r²SCAN gives orthorhombic Y2Pt4Zn5 [Fmmm, No. 69] a mean Bader basin volume (Y) of 15.9 Å³, a mean Bader basin volume (Pt) of 23.3 Å³ and a mean Bader basin volume (Zn) of 14.4 Å³. r2SCAN+rVV10 predicts that rhombohedral K4Np3PuSe8 [R-3m, No. 166] has a mean Bader basin volume (K) of 21.5 Å³, a mean Bader basin volume (Np) of 22.3 Å³, a mean Bader basin volume (Pu) of 22.0 Å³ and a mean Bader basin volume (Se) of 38.5 Å³. r2SCAN+rVV10 gives hexagonal Rb2Zn2AsP [P-6m2, No. 187] a mean Bader basin volume (Rb) of 28.0 Å³, a mean Bader basin volume (Zn) of 19.0 Å³, a mean Bader basin volume (As) of 33.8 Å³ and a mean Bader basin volume (P) of 32.6 Å³. r²SCAN gives Sr2Zn4In3Sn [P-4m2] a mean Bader basin volume (Sr) of 20.7 Å³, a mean Bader basin volume (Zn) of 21.2 Å³, a mean Bader basin volume (In) of 28.1 Å³ and a mean Bader basin volume (Sn) of 29.8 Å³. r2SCAN+rVV10 gives monoclinic InGeTe3 [P2_1/m, No. 11] a mean Bader basin volume (In) of 23.9 Å³, a mean Bader basin volume (Ge) of 18.6 Å³ and a mean Bader basin volume (Te) of 37.3 Å³. r²SCAN predicts that Gd5In3 [I4/mcm] has a mean Bader basin volume (Gd) of 23.3 Å³ and a mean Bader basin volume (In) of 39.0 Å³. r2SCAN+rVV10 gives tetragonal Na2ZnGeSe4 [I-4, No. 82] a mean Bader basin volume (Na) of 10.7 Å³, a mean Bader basin volume (Zn) of 14.7 Å³, a mean Bader basin volume (Ge) of 15.5 Å³ and a mean Bader basin volume (Se) of 38.4 Å³. r2SCAN+rVV10 predicts that Na4Y3PuSe8 [R-3m] has a mean Bader basin volume (Na) of 9.5 Å³, a mean Bader basin volume (Y) of 15.1 Å³, a mean Bader basin volume (Pu) of 21.1 Å³ and a mean Bader basin volume (Se) of 37.8 Å³. r²SCAN predicts that cubic Ta2WRu [Fm-3m, No. 225] has a mean Bader basin volume (Ta) of 13.8 Å³, a mean Bader basin volume (W) of 18.8 Å³ and a mean Bader basin volume (Ru) of 18.4 Å³. r²SCAN predicts that Ti2Fe2CoIrGa2 [P-4m2] has a mean Bader basin volume (Ti) of 8.9 Å³, a mean Bader basin volume (Fe) of 12.7 Å³, a mean Bader basin volume (Co) of 13.9 Å³, a mean Bader basin volume (Ir) of 19.8 Å³ and a mean Bader basin volume (Ga) of 12.0 Å³. r²SCAN gives hexagonal Sr5Al5Sn [P-6m2, No. 187] a mean Bader basin volume (Sr) of 22.3 Å³, a mean Bader basin volume (Al) of 28.9 Å³ and a mean Bader basin volume (Sn) of 62.0 Å³. r²SCAN predicts that tetragonal Sr5Sn3F [I4/mcm, No. 140] has a mean Bader basin volume (Sr) of 22.4 Å³, a mean Bader basin volume (Sn) of 56.0 Å³ and a mean Bader basin volume (F) of 16.6 Å³. r2SCAN+U gives hexagonal FeScO3 [P6_3/mmc, No. 194] a mean Bader basin volume (Fe) of 8.4 Å³, a mean Bader basin volume (Sc) of 8.5 Å³ and a mean Bader basin volume (O) of 13.2 Å³. r2SCAN+rVV10 gives hexagonal MoSe2 [P-6m2, No. 187] a mean Bader basin volume (Mo) of 13.8 Å³ and a mean Bader basin volume (Se) of 25.0 Å³. r2SCAN+rVV10 predicts that tetragonal AgAu2AlTe4 [I-42m, No. 121] has a mean Bader basin volume (Ag) of 24.2 Å³, a mean Bader basin volume (Au) of 28.3 Å³, a mean Bader basin volume (Al) of 9.1 Å³ and a mean Bader basin volume (Te) of 37.2 Å³. r²SCAN gives trigonal BaAcPd2P2 [P-3m1, No. 164] a mean Bader basin volume (Ba) of 26.0 Å³, a mean Bader basin volume (Ac) of 23.8 Å³, a mean Bader basin volume (Pd) of 22.2 Å³ and a mean Bader basin volume (P) of 24.0 Å³. r²SCAN predicts that EuAg5In [Pnma] has a mean Bader basin volume (Eu) of 20.9 Å³, a mean Bader basin volume (Ag) of 20.5 Å³ and a mean Bader basin volume (In) of 22.9 Å³. r²SCAN predicts that hexagonal Mg2CoGe [P6_3/mmc, No. 194] has a mean Bader basin volume (Mg) of 6.7 Å³, a mean Bader basin volume (Co) of 26.6 Å³ and a mean Bader basin volume (Ge) of 24.7 Å³. r²SCAN predicts that hexagonal Zr3FeAl3Sn2 [P-62m, No. 189] has a mean Bader basin volume (Zr) of 16.3 Å³, a mean Bader basin volume (Fe) of 24.2 Å³, a mean Bader basin volume (Al) of 11.7 Å³ and a mean Bader basin volume (Sn) of 31.6 Å³. r²SCAN predicts that Ta3VRu2 [Cmmm] has a mean Bader basin volume (Ta) of 14.9 Å³, a mean Bader basin volume (V) of 11.6 Å³ and a mean Bader basin volume (Ru) of 18.6 Å³. r2SCAN+rVV10 predicts that Rb2ZrS3 [Cmcm] has a mean Bader basin volume (Rb) of 29.2 Å³, a mean Bader basin volume (Zr) of 13.8 Å³ and a mean Bader basin volume (S) of 36.8 Å³. r2SCAN+rVV10 gives MgTe [Pmmn] a mean Bader basin volume (Mg) of 7.6 Å³ and a mean Bader basin volume (Te) of 61.8 Å³. r²SCAN predicts that tetragonal Zr2IrPdCu2Al2 [P-4m2, No. 115] has a mean Bader basin volume (Zr) of 12.9 Å³, a mean Bader basin volume (Ir) of 27.0 Å³, a mean Bader basin volume (Pd) of 22.8 Å³, a mean Bader basin volume (Cu) of 15.5 Å³ and a mean Bader basin volume (Al) of 9.4 Å³. r2SCAN+rVV10 gives C4H16Cl2N2O10 [P21/c] a mean Bader basin volume (C) of 7.8 Å³, a mean Bader basin volume (H) of 3.8 Å³, a mean Bader basin volume (O) of 16.6 Å³, a mean Bader basin volume (N) of 10.1 Å³ and a mean Bader basin volume (Cl) of 5.4 Å³.